First-principles data

Formula; Symmetry; System; Theory; Remark; Result
Cu; Fm-3m; cleavage through a sheet of Al on Cu sites in the (111) plane, 2.01 Al per nm² or 1 per 9 primitive cells of the plane, neutral cell, cut between atomic planes 2.06 Å apart, with Al on the relaxed surface after cleaving; r²SCAN; -; "Al Bader charge 1.36 e; shortest Al-Cu interatomic distance 2.531 Å; height of aluminum relative to the outermost substrate atom 0.09 Å"
hexagonal La2O3; P-3m1; Al on La's site next to a vacancy of O, charge +2, on the O site with 6 La at 2.73 Å and the O site with 4 La at 2.37 to 2.45 Å, atom: Al with 4 O at 1.80 to 1.82 Å, part of the defect; r²SCAN; -; ground-state q_Bader(Al) 2.46 e
β-Si3N4(0001) with 6.0 F and 6.0 NH per nm²; -; "Al atom (in C4H10Al; bonded to 2 C, and to 2 F of the surface) of reacted AlEt3 (split into C4H10AlF (with F from the slab, on F) and C2H5 (on Si)), coverage 0.67 per nm²"; r2SCAN on r2SCAN+rVV10 geometries; other products may be lower; "ground-state partial charge on Al from Bader analysis 2.35 e; QTAIM charge of Al in the presence of the core hole, including the hole's charge 2.51 e; number of electrons gained by the adsorbate on core-hole formation from Bader analysis, which overestimates the charge transfer 0.19"
0.25 ML O(fcc)/Ir(111)-(2×2); -; Al atom (bonded to C and 2 Cl, and to O of the surface) of intact adsorbed AlMeCl2, coverage 0.98 per nm²; r2SCAN on r2SCAN+rVV10 geometries; at best metastable, as a reacted form is lower; "ground-state partial charge on Al from Bader analysis 2.35 e; QTAIM charge of Al in the presence of the core hole, including the hole's charge 2.52 e; number of electrons gained by the adsorbate on core-hole formation from Bader analysis, which overestimates the charge transfer 0.41"
rhombohedral AlLaO3; -; substitutional nitrogen impurity at the oxygen site adjacent to an oxygen vacancy defect, charge +1; r²SCAN; -; "net Bader charge of one aluminum atom located 1.5 Å from the centre of the defect 2.46 e; net Bader charge of one oxygen atom located 2.3 Å from the centre of the defect -1.57 e; mean Bader charge per atom for 2 La atoms lying 2.3 Å from the defect center 2.10 e; net Bader charge of one oxygen atom located 2.4 Å from the centre of the defect -1.56 e; mean Bader charge per atom for 2 O atoms lying 2.9 Å from the defect center -1.56 e; net Bader charge of one aluminum atom located 3.0 Å from the centre of the defect 2.51 e"
hydroxylated anatase TiO2(001), with 4.7 terminal OH per nm²; -; "Al atom (in AlCl2; bonded to 2 Cl, and to 2 O of the surface) of the adsorbed product of the step O-H* + AlCl3 → O-AlCl2* + HCl, coverage 0.78 per nm²"; r2SCAN on r2SCAN+rVV10 geometries; "the real surface's full reconstruction is left out; the product may have lower forms"; "ground-state partial charge on Al from Bader analysis 2.44 e; QTAIM charge of Al in the presence of the core hole, including the hole's charge 2.78 e; number of electrons gained by the adsorbate on core-hole formation from Bader analysis, which overestimates the charge transfer 0.28"
metal-insulator-metal stack (amorphous Al2O3, TiN(001) electrodes); -; "Al atom (bonded to 5 O at 1.82 to 2.11 Å and 1 N at 2.00 Å; bonded to the added O; 2.0 Å into the amorphous Al2O3 from the electrode's outer plane) at interstitial O (1.9 Å into the amorphous Al2O3 from the electrode's outer plane) in a stack"; r²SCAN; "one small model of the interface; the stack has a lower, rebuilt form; includes a wider rearrangement of the stack"; "Bader partial charge q of aluminum (ground state) 2.59 e; occupancy gain of the atom carrying the core hole (states within about ±1 eV of EF) 0.02"
4H-SiC; -; substitutional aluminum impurity at the silicon site adjacent to a substitutional vanadium impurity at the silicon site, 4H polytype, charge 0, on the Si site with 4 C at 1.89 to 1.90 Å and the Si site with 4 C at 1.88 to 1.89 Å, atom: Al with 4 C at 1.96 to 2.03 Å, part of the defect; r²SCAN; -; ground-state q_Bader(Al) 2.29 e